zinc-blende CdTe (space group F-43m), Nb on Cd's site by DD-RSH-CAM -> ZPL position for hole capture by a center of charge 0 1.67 eV, relaxation energy E_rel (hole capture, initial charge 0) 0.29 eV, ⟨ħω⟩ (h⁺ capture, initial q = 0) 14 meV, lower bound on the Huang–Rhys factor S for hole capture in charge state 0 20.1, classical activation barrier to radiationless hole capture at a centre of charge 0 1.67 eV, luminescence band maximum for radiative capture of a hole by the defect with charge 0 1.39 eV
surface step Si3H8* + Br* → SiH3SiH2SiH2* + HBr* on the Si-terminated (112) surface of tetragonal WSi2 with 6.4 pre-adsorbed Br per nm², lateral cell area: 1.24 nm² by rev-vdW-DF2 (remark: this method missed its lab check on clean surfaces' barriers; the layer has a lower arrangement that the search missed; the barrier may be too high, as the path starts above the reactants' lowest state; the surface itself rearranges; the layer rearranges into a higher form than its reference, and a lower one may exist) -> ΔEa,app (covered − clean), with gas-phase reference states 1.69 eV
gaseous Er(C11H20N2)(C11H19N2)3 (C11H20N2 has SMILES CC(C)(C)c1cc(C(C)(C)C)[nH]n1, C11H19N2 has SMILES CC(C)(C)c1cc(C(C)(C)C)[n-]n1), from the crystal with space group P21/c, 4 formula units per primitive cell by rev-vdW-DF2 -> net dipole moment 4.84 D, d_avg(Er–N) 2.311 angstrom
aqueous conversion of [Mg(C2H7O7P2)(H2O)4]⁺ (octahedral, singlet, ligand bound by 2 phosphoryl O, protonated at alcohol O and phosphoryl O ×3) to [Mg(C2H7O7P2)(H2O)5]⁺ (octahedral, singlet, ligand bound by 1 phosphoryl O, protonated at alcohol O and phosphoryl O ×3), balanced by liquid water; ligand, in any protonation state: 1-hydroxyethane-1,1-diphosphonate by LC-ωPBE-D3(BJ)/SMD//B3LYP-D4 with no outer waters (remark: not checked against measurements) -> ΔG⦵ at 25 °C 14.6 kJ mol⁻¹
indium zinc oxide (amorphous, 1 In per 2 Zn), O atom (bonded to 2 In and 2 Zn; 2.85 Å from the defect) at an O vacancy holding one H (charge -1; as H on metal; the missing O was bonded to 4 Zn; nearest metals Zn at 1.8 Å, Zn at 1.8 Å, Zn at 2.0 Å, Zn at 2.1 Å and Zn at 2.9 Å) by HSE06 on r2SCAN geometries (remark: such values missed their lab check; a learned potential made the glass; it may ionize in a larger cell; metals trap two of the electrons, and in HSE06 such forms are almost never as stable as charge +1) -> electric quadrupole coupling constant C_Q of the O-17 nucleus -2.08 MHz
zinc-blende gallium antimonide, Pt in an interstitial position, chemical potentials referenced to the elemental phases by HSE06 (remark: an unsure finite-size correction; a lower state may be missing; a hybrid suits this metal reservoir poorly; not checked against measurements) -> ΔHf (EF = E_VBM + Eg/2) 0.85 eV, energetically most favorable charge state, Fermi level halfway between VBM and CBM 0.00 e, defect formation energy ΔHD,q (q = 0, EF = EV) 0.85 eV
ordered Hf0.5Zr0.5O2 (space group Pc, #7), oxygen–zirconium divacancy (V_{O}–V_{Zr}), O site, CN = 1 Hf + 2 Zr, ⟨d⟩ = 2.11 Å, M = 1 μB (q = -1) and 0 μB (q = -2) by DD-r2SCAN (remark: one charge is never the lowest (negative U)) -> E(2-/-) - E_VBM 1.77 eV, E_CBM - E(2-/-) 4.56 eV
pristine Ni(111), ordered monolayer of the thiol C11H25NS (R-SH → RS* + ½ H2, R = 11-aminoundecyl) by optB88-vdW on rev-vdW-DF2 geometries (remark: this kind of calculation missed its lab check) -> grafting density σ with minimum energy per molecule (σ = 3.85, 4.81 or 5.5) 5.50 molecules/nm²